Calculated properties

formula & system & functional & remark & result \\
\hline
fluorinated Y$_2$O$_3$(111) surface of the bixbyite phase at a F coverage of 3.1 nm⁻² & top Y atom (originally bonded to 3 O and 3 F) carrying 1 acac (the surface has 1 F fewer), 1.94 nm² supercell & r2SCAN+rVV10 & a state may be metastable & Bader net atomic charge (NAC) of Y 2.23 e; Q$_{Bader}$(ligands, total) -0.82 e; outward atomic displacement of Y 0.00 Å; shortest bond length between the Y atom and the surface 2.16 Å; number of remaining Y–surface bonds 5 \\
a-HfO$_2$ (6.7 OH/nm²) & tricarbonyl(trimethylenemethane)ruthenium adsorbed, surface cell area 1.19 nm² & transition-state theory on ωB97M-V//r2SCAN+rVV10 & not checked against measurements; one patch of a glass that a learned potential made & Arrhenius activation energy E$_a$,des for desorption of the intact molecule, T = 250 °C 0.82 eV; log10 k$_{des}$ (k$_{des}$ in s⁻¹) for desorption of the intact molecule at 150 °C 7.2; log10 k$_{des}$ (k$_{des}$ in s⁻¹) for desorption of the intact molecule at 250 °C 9.1; log10 k$_{des}$ (k$_{des}$ in s⁻¹) for desorption of the intact molecule at 350 °C 10.3; log10 k$_{des}$ (k$_{des}$ in s⁻¹) for desorption of the intact molecule at 450 °C 11.2 \\
amorphous Si3N4 with 4.3 NH2 and 4.3 NH per nm² & MoO2Cl2 adsorbed on a full inhibitor layer of 2,2,6,6-tetramethyl-3,5-heptanedione (enol) (bound by Hthd + NH2* → C11H19O2* + NH3; 1.7 per nm²), 1.16 nm² cell & optB88-vdW//r2SCAN+rVV10 & not checked against measurements; one patch of a glass that a learned potential made; the slab has a lower form & adsorption energy of the intact molecule, negative when bound -0.52 eV \\
methyl-terminated OSG (SiCOH) with Me/Si ≈ 0.67 (Si$_{27}$C$_{18}$O$_{45}$H$_{54}$ cell) & reaction Si-O + H2 → Si-H + H-O of one molecule with one Si-O bond, scissile bond of 1.64 Å chosen to give a low-energy transition structure, attacked Si center bearing 3 O and 1 C, departing O 2-fold coordinated by Si with a bond angle of 127° & r2SCAN+rVV10 & not checked against measurements; the glass is a bond-switching model & encounter complex energy relative to the infinitely separated molecule and glass 0.06 eV \\
dissociative electron capture by gaseous RuH$_2$(PF$_3$)$_4$ to give RuH(PF$_3$)$_4$⁻ and atomic hydrogen & - & PBE0-D3(BJ)//ωB97X-D3(BJ) & not checked against measurements & 0 K thermochemical threshold energy -0.31 eV \\
borosilicate glass with four B to 15 Si (modelled as Si30B8O72) & reaction Si-O + HF → Si-F + H-O of one molecule with one Si-O bond, at one 1.61 Å bond picked as typical, with the attacked Si bonded to 4 O, and the leaving O to 2 Si at an angle of 148° to the bond, in the product & r2SCAN+rVV10 & the glass is a bond-switching model & QTAIM charge of the attacked Si center 3.28 e; atoms-in-molecules (AIM) net charge of the leaving oxygen -1.47 e; net atomic charge of the molecule's F from Bader analysis -0.85 e; Bader charge on the transferred H atom 0.66 e \\
adlayer of Me-amd on Si-terminated MnP-type RhSi(011) (axes b < a < c) & 1.58 nm² cell, Me-amd: N,N'-dimethylacetamidinate & r2SCAN+rVV10//rev-vdW-DF2 & not checked against measurements & integral formation energy per adsorbate at 0.6 nm⁻² coverage, vs. CH$_4$(g), NH$_3$(g) and H$_2$(g) 3.03 eV; integral formation energy per adsorbate at 1.3 nm⁻² coverage, vs. CH$_4$(g), NH$_3$(g) and H$_2$(g) 3.13 eV; integral formation energy per adsorbate at 1.9 nm⁻² coverage, vs. CH$_4$(g), NH$_3$(g) and H$_2$(g) 3.20 eV; integral formation energy per adsorbate at 2.5 nm⁻² coverage, vs. CH$_4$(g), NH$_3$(g) and H$_2$(g) 3.28 eV; integral formation energy per adsorbate at 3.2 nm⁻² coverage, vs. CH$_4$(g), NH$_3$(g) and H$_2$(g) 3.43 eV; integral formation energy per adsorbate at 3.8 nm⁻² coverage, vs. CH$_4$(g), NH$_3$(g) and H$_2$(g) 3.68 eV \\
gas-phase reaction C2H6 → C2H4 + H2 & - & optB88-vdW//PBE0-D3(BJ) & not checked against measurements & heat of reaction, ΔH, at 298 K 126.4 kJ/mol \\
Ir(111) with a quarter monolayer of O adsorbed at fcc hollows in a (2×2) pattern & surface Ir atom (bonded to O and 9 Ir, and to O of the adsorbate; 1.1 Å below the adsorbate-free surface's top heavy atom; one of 2 alike) beside intact adsorbed O3, coverage 0.98 × 10¹⁴ cm⁻² & r2SCAN ΔSCF on r2SCAN+rVV10 geometries & at best metastable, as a reacted form is lower & BE(Ir 4f7/2) relative to the Fermi edge with single-line experimental calibration 61.00 eV; Ir 4f7/2 binding energy shift relative to the substrate peak 0.19 eV; Ir 4f7/2 BE shift from the substrate line (initial-state part only) 0.13 eV; final-state contribution to the Ir 4f7/2 core-level shift relative to the substrate peak 0.06 eV \\
first intermediate in the aqueous cleavage of the Si-Ge bond of SiH2(OH)-Ge(SiH3)3 (a cluster model of SiGe) by water & 3 further explicit waters, in pure water, associative path; at this point: adduct & ωB97M-V/SMD//B3LYP-D4 & - & Wiberg bond index (WBI) for the Si-Ge bond to the departing group 0.78; IAO net charge q(Si) of the central atom 1.02 e; net atomic charge of the leaving Ge from IAO population analysis -0.39 e \\
a-SiO$_2$ (4.1 OH/nm²) & (cyclopentadienyl)tris(dimethylamido)hafnium adsorbed on a full inhibitor layer of 1,2,4-triazole (bound by triazole + OH* → C2H2N3* + H2O; 3.4 per nm²), surface cell area 1.45 nm² & optB88-vdW//r2SCAN+rVV10 & not checked against measurements; one patch of a glass that a learned potential made; the slab has a lower form & adsorption energy of the intact molecule, negative when bound -1.15 eV \\
tetragonal (P42/nmc) HfO$_2$ doped with 3.12 at.% Sn (cation basis) & unstressed, disorder represented by a single Hf$_{31}$SnO$_{64}$ quasirandom cell & r2SCAN+rVV10 & - & volume per cation 33.02 Å^3 \\